We ran transition-state theory on r2SCAN+rVV10 (no better than guessing on published processes) on the initial uptake of bis(ethylcyclopentadienyl)ruthenium after the inhibitor diethyl sulfide (100 Pa; a full layer wherever it stays) on adsorbate-free Cu(111) against model SiOCH (methylated a-SiO2, 2.8 Si-bound CH3 and 1.4 OH per square nanometre) (gas-phase precursor at a pressure of 10 Pa) (remark: this method missed its lab check on sticking probabilities; first steps on ideal surfaces, not a film's selectivity; one patch of a glass that a learned potential made; the limits are for a further step that takes 1 s or no time; the slab may have a lower form; this approach missed its lab check on selectivity; uptake on Cu(111) is rough; uptake on SiOCH may be too high) and found that its lower limit of log10 of the uptake-rate ratio Cu(111)/SiOCH at 150 °C is 16.4 and its log10(uptake rate on Cu(111) / uptake rate on SiOCH) at 150 °C, upper limit is 22.8.